Simulation summary

Q: What does DFT-HSE06 give for a Mo-for-vanadium substitution (Mo_V) (site 3 of 3) in HfV₃In₂C₂ (P3m1) (1 in 12)?
A: The near-Fermi-level density of states (DOS, window half-width ≈ 0.4 eV) is 0.441 states/eV per atom.